| formula | system | method | remark | isotropic ²⁷Al HFCC [MHz] | ²⁷Al anisotropic hyperfine constant b (A∥ = a + 2b) [MHz] |
|---|---|---|---|---|---|
| AlN | Mo at the Al position, charge -1, spin 2, about C1 symmetry, nucleus: Al with 4 N at 1.86 to 1.91 Å, 3.17 Å from the atom with the most spin | PBEsol on HSE06 geometries | the isotropic part lacks core polarization | 7.69 | 0.49 |